First-principles data

Task: estimate the DFT-HSE06 result for ZnCd3SSe2Te (space group Cm) (+1% uniaxial strain along [010]).
Answer: calculated band gap 1.40 eV

Q: What does DFT-r2SCAN give for Cs2TiSe3 (space group Cmcm)?
A: The calculated band gap is 1.23 eV.

Q: What does MS-B86bl give for barium zirconium aluminum oxide (Ba3ZrAl2O9) (space group P-3m1, trigonal)?
A: The density of states within about 0.4 eV of the Fermi level is 0.719 states/eV per atom.

Q: What does DFT (LDA) give for MoPt2-type VPt2 (space group Immm, orthorhombic)?
A: The density of states within about 0.2 eV of the Fermi level is 0.702 states/eV per atom and the mean Fermi velocity is 4.553 10⁵ m/s.